First-principles data

We ran r2SCAN meta-GGA on the (100) surface of Hf-Co-Al compound HfCo2Al5 [I4/mmm, tetragonal] (9.8 Å film) and found that its mean distance to the nearest neighbour is 2.469 Å, its distance between the film's outermost nuclei is 8.004 Å and its shortest distance between two atoms is 2.313 Å.

When a freestanding sheet of HfZr2Se2Te4 [Cm, monoclinic] (2 layers) is calculated with r2SCAN+D3(BJ), the mean distance to the nearest neighbour is 2.768 Å, the height between the outermost atoms is 10.24 Å and the mean spacing of the layers is 6.637 Å.

When the (001) surface of CrAu8Ag2 [P-1] (7.6 Å film) is calculated with DFT (PBEsol) (remark: not the ground state), the mean distance to the nearest neighbour is 2.752 Å, the distance between the film's outermost nuclei is 6.450 Å and the shortest distance between two atoms is 2.721 Å.

We ran r2SCAN meta-GGA on the (110) surface of Ti-Mo-Cu compound Ti3MoCu2 [P4/mmm, tetragonal] (8.9 Å film) and found that its mean distance to the nearest neighbour is 2.560 Å, its distance between the film's outermost nuclei is 6.676 Å and its shortest distance between two atoms is 2.517 Å.

We ran r2SCAN meta-GGA on the (100) surface of scandium zirconium silicide (ScZrSi) [P4/nmm, tetragonal] (8.0 Å film) and found that its mean distance to the nearest neighbour is 2.740 Å, its distance between the film's outermost nuclei is 6.302 Å and its shortest distance between two atoms is 2.710 Å.

When the (100) surface of Ta-Au compound Ta5Au [Cmmm, orthorhombic] (3.4 Å film) is calculated with r2SCAN meta-GGA, the mean distance to the nearest neighbour is 2.538 Å, the distance between the film's outermost nuclei is 2.281 Å and the shortest distance between two atoms is 2.429 Å.

When a freestanding sheet of Sc2Sb2Se3Te3 [Cm, monoclinic] (3 layers) is calculated with r2SCAN+D3(BJ), the mean distance to the nearest neighbour is 2.817 Å, the height between the outermost atoms is 26.90 Å and the mean spacing of the layers is 9.947 Å.

We ran r2SCAN meta-GGA on the (100) surface of Zr2Ge [I4/mmm] (7.8 Å film) and found that its mean distance to the nearest neighbour is 2.794 Å, its distance between the film's outermost nuclei is 6.471 Å and its shortest distance between two atoms is 2.720 Å.